DFT results

Formula; Case; Method; Remark; ΔE_a,app (covered − clean), with gas-phase reference states [eV]
reaction Ru(Me-amd)2(CO)2* → Ru(Me-amd)(CO)2* + Me-amd* on Ru(0001) precovered with 5.0 H per nm²; 1.59 nm² cell, Me-amd: N,N'-dimethylacetamidinate; rev-vdW-DF2; "this method missed its lab check on clean surfaces' barriers; the search may have missed a lower arrangement of the layer; the clean surface was searched harder than the layer"; 0.26